r2SCAN + harmonic transition-state theory gives a Si dangling bond (backed by two Si and one O) near the interface of HfO2 on Si(001) (0.4 Å into the Si from interface 1, the upper (001) face of Si against HfO2, total charge 0, reaction: Si-H + H′2 → Si-H′ + HH′) (remark: one path at one site in one model; the products have a lower arrangement; only H's modes are counted; no tunnelling; the same calculation in HSE06 missed its lab check) a kinetic isotope effect on the reverse rate, hydrogen over deuterium (at 125 °C) of 2.4 and a kinetic isotope effect on the reverse rate, hydrogen over deuterium (at 400 °C) of 2.1.
r2SCAN + harmonic transition-state theory predicts that a normally bonded Ge-Ge pair close to the interface in GeO2-on-Ge(001) model 2 (0.0 Å into the Ge from interface 1, total charge 0, reaction: Ge-Ge + HF → Ge-F + H-Ge) (remark: one path at one site in one model; may include a change elsewhere in the stack; the products have a lower arrangement; only H's modes are counted; no tunnelling; not checked against measurements) has a kinetic isotope effect on the reverse rate, hydrogen over deuterium (at 125 °C) of 2.5 and a kinetic isotope effect on the reverse rate, hydrogen over deuterium (at 400 °C) of 1.8.
r2SCAN + harmonic transition-state theory gives O-vacancy defect near the interface of an amorphous HfO2 film on amorphous SiO2 (model #2) (5.3 Å into the amorphous SiO2 from interface 1, total charge 0, reaction: Si-Si + a free H atom → Si• + H-Si, or a bridge of H) (remark: one path at one site in one model; only H's modes are counted; no tunnelling; not checked against measurements) a kinetic isotope effect on the reverse rate, hydrogen over deuterium (at 125 °C) of 4.3 and a kinetic isotope effect on the reverse rate, hydrogen over deuterium (at 400 °C) of 2.3.
r2SCAN + harmonic transition-state theory gives an O vacancy near the interface of amorphous ZrO2 on amorphous Al2O3 (0.6 Å into the amorphous ZrO2 from interface 1, total charge 0, reaction: the O vacancy + H2 → 2 H on its cations) (remark: one path at one site in one model; the H2 is bound to the site; an end point may not be fully relaxed; more than one step, with one saddle converged; only H's modes are counted, with one too many at the saddle; no tunnelling; not checked against measurements) a kinetic isotope effect on the reverse rate, hydrogen over deuterium (at 125 °C) of 0.9 and a kinetic isotope effect on the reverse rate, hydrogen over deuterium (at 400 °C) of 0.9.
r2SCAN + harmonic transition-state theory predicts that a Si dangling bond (Si₂O back-bonds) near the interface of SiO2 with Si0.75Ge0.25(001) strained to the Si lattice (0.7 Å into the Si0.75Ge0.25 from interface 2, total charge 0, reaction: Si• + H2O → Si-OH + H) (remark: one path at one site in one model; the bonds that change differ from those named; the released atom ends up bonded, not free; only one step of a longer route, starting from an intermediate; only H's modes are counted; no tunnelling; not checked against measurements) has a kinetic isotope effect on the reverse rate, hydrogen over deuterium (at 125 °C) of 2.5 and a kinetic isotope effect on the reverse rate, hydrogen over deuterium (at 400 °C) of 1.8.